DFT results

Pt$_{2}$Co (Pnma, #62); DFT (r2SCAN); elastic shear modulus: 98.8 GPa; Young's modulus: 261 GPa; Poisson ratio (ν): 0.32; density: 17.7 g/cm^3; bulk modulus −V(∂P/∂V): 242 GPa; universal anisotropy factor A$_{U}$: 0.59
BaGa2Sn2 (I4/mmm); DFT (r2SCAN); imaginary part of the interband dielectric function at 0.5 eV: 28; imaginary part of the interband dielectric function at 0.75 eV: 12; imaginary part of the interband dielectric function at 1 eV: 9.0; imaginary part of the interband dielectric function at 1.25 eV: 9.0; imaginary part of the interband dielectric function at 1.5 eV: 15; imaginary part of the interband dielectric function at 2 eV: 28
NiFe$_{2}$Ge$_{2}$ (Pmma, #51); DFT (r2SCAN); Fe 3d PDOS per atom integrated over occupied states: 6.8; occupied Fe 3d band center relative to the Fermi level: -2.87 eV; Ni 3d PDOS per atom integrated over occupied states: 8.9; occupied Ni 3d band center relative to the Fermi level: -1.81 eV; Ge 4s PDOS per atom integrated over occupied states: 1.5; occupied Ge 4s band center relative to the Fermi level: -9.47 eV
TlPbGaF6 (P312); hybrid DFT (HSE06); calculated band-gap energy: 5.46 eV
SnMoV$_{4}$ (Cmmm, #65); DFT (r2SCAN); plasma energy: 2.11 eV; Fermi-surface rms average of v$_{F}$: 1.79 ×10⁵ m/s; ρλ: 21.6 ×10⁻¹⁶ Ω m²; ω$_{p}$,min: 2.00 eV; largest principal plasma frequency: 2.27 eV; ρλ product along the best axis: 19.6 ×10⁻¹⁶ Ω m²
CdNaSb (Pnma, #62); r2SCAN+rVV10; density of states effective mass for electrons: 0.30 m₀; effective density of states at the conduction band edge at 300 K: 4.2e+18 cm⁻³; energy offset of the second conduction band from the first: 0.13 eV; effective hole mass: 0.48 m₀; hole DOS effective mass: 0.78 m₀; 300 K effective density of valence-band states N$_{V}$: 1.7e+19 cm⁻³
Zn$_{3}$Cu$_{2}$Rh (Cmmm, #65); DFT (r2SCAN); reflectance at 450 nm: 50 %; reflectance at 550 nm: 61 %; reflectance at 633 nm: 69 %; reflectance at 650 nm: 70 %
Bi$_{2}$SnAs$_{3}$ (I4/mmm, #139); r2SCAN+rVV10; nearest-neighbour bond length d(Sn–As): 2.88 angstrom; nearest-neighbour bond length d(Bi–As): 2.94 angstrom
C10H12AgN7O3 (P-1); hybrid DFT (HSE06); calculated minimum vertical gap between the valence and conduction bands: 3.82 eV; calculated band-gap energy (incl. SOC): 3.77 eV
GaCo$_{3}$Zr$_{3}$ (Cmcm, #63); DFT (r2SCAN); bulk modulus K: 158 GPa
CoMg$_{2}$Ge$_{2}$ (C2/m, #12); DFT (r2SCAN); mean atomic volume: 16.7 Å3/atom
GaPdGe (F$\bar{4}$3m, #216); DFT (r2SCAN); average volume of palladium atoms by Bader partitioning: 19.3 Å^3; average volume of gallium atoms by Bader partitioning: 15.2 Å^3; average volume of germanium atoms by Bader partitioning: 18.2 Å^3
beta-AlLi; DFT (r2SCAN); plasma energy: 2.64 eV; Fermi-surface rms average of v$_{F}$: 4.96 ×10⁵ m/s; ρλ: 41.5 ×10⁻¹⁶ Ω m²
C$_{7}$H$_{11}$KO$_{9}$S (P$\bar{1}$, #2); r2SCAN+rVV10; elastic constant C$_{45}$: -1.2 GPa; elastic constant C$_{46}$: -1.3 GPa; elastic constant C$_{56}$: 1.5 GPa
Cu$_{3}$Mn$_{4}$Y$_{2}$C$_{3}$ (C2/c, #15); DFT (r2SCAN); C 2p PDOS per atom integrated over occupied states: 3.4; occupied C 2p band center relative to the Fermi level: -4.18 eV
PdAsO4·H2O (C2/c); DFT (r2SCAN); nearest-neighbour bond length d(H–O): 1.00 angstrom; nearest-neighbour bond length d(As–O): 1.69 angstrom; nearest-neighbour bond length d(Pd–O): 2.00 angstrom
ordered AuIn$_{0.5}$Ga$_{0.5}$Se$_{2}$ (I$\bar{4}$, #82); r2SCAN+rVV10; volume-normalized absorption cross section of a small nanosphere in water (400–700 nm): 11 μm²/μm³; volume-normalized absorption cross section of a small nanosphere in water (700–1350 nm): 2.9 μm²/μm³
Zn$_{2}$RuY$_{3}$ (P4/mmm, #123); DFT (r2SCAN); enthalpy of formation: -0.40 eV atom⁻¹
Ga$_{3}$AgSc$_{2}$ (Fmmm, #69); DFT (r2SCAN); electric field gradient (EFG) V$_{zz}$ at silver nuclei: 7.91 ×10²¹ V/m²; silver electric field gradient (EFG) asymmetry parameter: 0.00
ZnNi$_{3}$La$_{2}$Si$_{4}$ (P$\bar{4}$m2, #115); DFT (r2SCAN); resistivity–mean free path product along the worst axis: 39.1 ×10⁻¹⁶ Ω m²
PuPb$_{3}$Na$_{2}$S$_{6}$ (C2/m, #12); r2SCAN+rVV10; nearest-neighbour bond length d(Pu–S): 2.69 angstrom; nearest-neighbour bond length d(Na–S): 2.86 angstrom; nearest-neighbour bond length d(Pb–S): 2.87 angstrom
TiNb2P (Cmcm); DFT (r2SCAN); resistivity–mean free path product along the worst axis: 16.9 ×10⁻¹⁶ Ω m²
ordered Y$_{3}$CTe$_{1.5}$Se$_{0.5}$ (C2/m, #12); DFT (r2SCAN); wavelength of the dip in reflectivity: 430 nm; R at the reflectance dip: 28 %
InMg$_{2}$Ba (Cmcm, #63); DFT (r2SCAN); elastic constant C$_{11}$: 59.1 GPa; elastic constant C$_{12}$: 15.4 GPa; elastic constant C$_{13}$: 17.4 GPa; elastic constant C$_{22}$: 54.9 GPa; elastic constant C$_{23}$: 11.1 GPa; elastic constant C$_{33}$: 66.6 GPa